Computed values

[r2SCAN+U] SrMg30CrO32 in P4/mmm, No. 123: local magnetic moment on Cr = 3.02 μB
[r2SCAN+U] Th3PuO8 in R-3m, No. 166: local magnetic moment on Pu = 3.67 μB
[r2SCAN+U] YCu3Pd4O12 in Im-3: local magnetic moment on Cu = 0.64 μB, local magnetic moment on Pd = 0.08 μB, local magnetic moment on O = 0.08 μB
[r²SCAN] Cu2ZnIrO6 in R3, No. 146: local magnetic moment on Ir = 0.57 μB
[r²SCAN] Ta2Ni3Ge in P6_3/mmc, No. 194: local magnetic moment on Ta = 0.47 μB, local magnetic moment on Ni = 0.59 μB
[r²SCAN] MoFePt2 in I4/mmm: local magnetic moment on Mo = -0.89 μB, local magnetic moment on Fe = 3.08 μB, local magnetic moment on Pt = 0.04 μB
[r2SCAN+U] MnInGaF6 in P312, No. 149: local magnetic moment on Mn = 4.28 μB
[r²SCAN] SrMn3Ge2 in P6_3/mmc, No. 194: local magnetic moment on Ge = -0.10 μB
[r2SCAN+U] Rb2PuCl6 in Cmc2_1, No. 36: local magnetic moment on Pu = 3.86 μB
[r²SCAN] Ba8RhIn2 in C2/m, No. 12: local magnetic moment on Rh = -0.11 μB
[r²SCAN] Sc2Co3Zn in R-3m, No. 166: local magnetic moment on Sc = -0.26 μB, local magnetic moment on Co = 1.66 μB
[r²SCAN] YbNi4Tl in F-43m, No. 216: local magnetic moment on Yb = 0.11 μB, local magnetic moment on Ni = 0.23 μB
[r2SCAN+rVV10] Rb3As2 in C2/c, No. 15: local magnetic moment on As = 0.16 μB
[r²SCAN] CaCrOsP2 in I-4m2: local magnetic moment on Cr = 2.47 μB, local magnetic moment on P = -0.06 μB
[r²SCAN] FeCo6Pt12 in R-3, No. 148: local magnetic moment on Fe = 3.42 μB, local magnetic moment on Co = 2.22 μB
[r2SCAN+U] Cs3Pu2Cl8 in P-1: local magnetic moment on Pu = 5.10 μB
[r2SCAN+rVV10] Cs2AgNpI6 in P-3m1, No. 164: local magnetic moment on Np = 3.82 μB
[r2SCAN+rVV10] Fr2LiGdI6 in Fm-3m, No. 225: local magnetic moment on Gd = 7.00 μB
[r²SCAN] Sr3Ce2NpN6 in C2/m: local magnetic moment on Ce = 0.46 μB, local magnetic moment on Np = 1.90 μB
[r2SCAN+U] Ba2UNpO6 in P-1, No. 2: local magnetic moment on U = 1.66 μB, local magnetic moment on Np = 2.61 μB
[r2SCAN+rVV10] CsCeSiS4 in Pnma: local magnetic moment on Ce = 0.99 μB
[r²SCAN] MnPd12Au5 in C2/m: local magnetic moment on Mn = 4.25 μB
[r2SCAN+rVV10] Bi2CuF12 in P-1, No. 2: local magnetic moment on Cu = 0.80 μB
[r²SCAN] Ca3MgZn in Pm-3m, No. 221: local magnetic moment on Zn = 0.15 μB